{"formula": "zinc-blende GaAs", "sg": "F-43m", "case": "B on Ga's site next to O on As's site, charge 0, spin 1/2, about C3v symmetry, nucleus: As with 4 Ga at 2.45 to 2.46 Å, 5.85 Å from the atom with the most spin, mean of 3 alike", "xc": "PBEsol on HSE06 geometries", "remark": "this charge is never the stable one; the isotropic part lacks core polarization; in a test radical the isotropic part was over 25% off the all-electron value", "⁷⁵As isotropic hyperfine coupling constant a_iso [MHz]": 81.8, "axial hyperfine interaction parameter b for ⁷⁵As (where A∥ = a + 2b) [MHz]": 5.91}